DFT results

At the B3LYP-D4/C-PCM level, the transition state for cleaving the Cd-S bond of the Cd(OH)(H2O)2-SH cluster model of CdS with water in aqueous solution (3 further explicit waters, in pure water, hydrolysis; at this point: Cd-S breaks) shows an internuclear distance of the scissile Cd–S bond to the leaving group of 3.503 angstrom and a magnitude of the unstable-mode frequency of 59 cm^-1. At the rev-vdW-DF2 level, the band of the skeletal bend at Si bonded to four O (mixed with the skeletal bend at O bonded to C and Si; rock of CH3 bonded to C; the higher in wavenumber of 2 such; one mode per cell) at the reacting site after the step O-H* + Si(OEt)4 → O-Si(OEt)3* + EtOH on amorphous InGaZnO4 slab bearing 6.9 OH per square nanometer of surface (A_cell = 1.2 nm²) (remark: such values missed their lab check in r2SCAN+rVV10; one small patch, and a learned potential made the glass; the product may have lower forms) shows a harmonic wavenumber of 479 cm^-1.